## near-interfacial O_i defect in an a-HfO2/a-InGaZnO4 stack, d = 0.7 Å from interface 2 (a-InGaZnO4 side), Hf_1In_1O_1 neighbour shell at q = +1, Hf_2In_1 at q = -2
HISS results
remark: one site in one model; a metastable level in HSE06; the glass itself may hold the carrier; the defect moves or rebonds away from this site; the same calculation in HSE06 missed its lab check
thermodynamic charge-state transition energy (-1/-2) measured from the valence band top of amorphous InGaZnO4: 2.59 eV